formula; space group; functional; remark; excess enthalpy over a mechanical mixture of I4/mmm Pt₃Zn and I4/mmm Pt₃Ga [meV atom⁻¹]
Pt₆ZnGa; Cmmm, no. 65; PBEsol; doubtful: the cell and its end members may not have kept one structure; -1.832